Simulation summary

| formula | space group | theory | result |
|---|---|---|---|
| intermetallic HfIrGa | No. 189 | DFT (r2SCAN) | Ga 4p orbital occupancy per atom 2.4; mean energy of the filled gallium 4p states measured from the Fermi level -3.43 eV |
| CoGaIO6 | No. 163 | DFT (r2SCAN) | Co 3d orbital occupancy per atom 7.2; barycentre of the filled part of the Co 3d band referenced to the valence band edge E_v -1.91 eV; Ga 4s orbital occupancy per atom 0.5; barycentre of the filled part of the Ga 4s band referenced to the valence band edge E_v -7.34 eV; Ga 4p orbital occupancy per atom 0.7; barycentre of the filled part of the Ga 4p band referenced to the valence band edge E_v -5.32 eV |